{"compound": "monoclinic MnS6F2", "space_group": "C2/m", "method": "PBEsol+DMFT", "largest lasting moment of a d shell in the paramagnet [μB]": 4.890, "largest instantaneous moment of a d shell [μB]": 4.901}
{"compound": "AlMo", "space_group": "R-3m", "method": "PET-OMat-S (machine-learned potential)", "energy relative to the C2/m structure [meV/atom]": 141.6}
{"compound": "monoclinic Y2Ag2ZrTiS8", "space_group": "C2/m", "method": "SCAN+rVV10", "volume [Å³/atom]": 22.5}
{"compound": "tetragonal Ni5PbAs", "space_group": "P4/mmm", "method": "HISS", "volume [Å³/atom]": 12.9}
{"compound": "TiV2Ta3Ge3", "space_group": "Amm2", "method": "PBEsol", "density of states within about 0.2 eV of the Fermi level [states/eV per atom]": 0.862, "spin polarisation near the Fermi level [%]": 19.05, "largest spin moment on one atom [μB]": 0.803}
{"compound": "double perovskite Ba2MgUO6", "method": "HSE06", "calculated band gap [eV]": 3.95}
{"compound": "monoclinic CsRbLiSb", "space_group": "P2_1/m", "method": "PBEsol", "lattice constant a [Å]": 6.816, "lattice constant b [Å]": 6.485, "lattice constant c [Å]": 7.442, "density [g/cm³]": 3.620, "mean distance to the nearest neighbour [Å]": 3.220, "β of the conventional cell [°]": 104.5}
{"compound": "tetragonal La3Ni2O6 (La-326)", "space_group": "I4/mmm", "system": "+2.4% isotropic strain within the (001) plane", "method": "GAM", "density of states within about 0.4 eV of the Fermi level [states/eV per atom]": 0.751}